DFT results

According to LDA on r2SCAN+rVV10 geometries, a free-standing (100) film of 8 cation layers cut from rock salt (Fm-3m) AlN (2×2 cell, with 2 H2O taken up on each face per 32 Å² cell) (remark: not checked against measurements; it may have no barrier to the lower form; only metastable) has a formation energy from bulk wurtzite (P63mc) and free H2O molecules at 0 K of 110.1 meV per cation.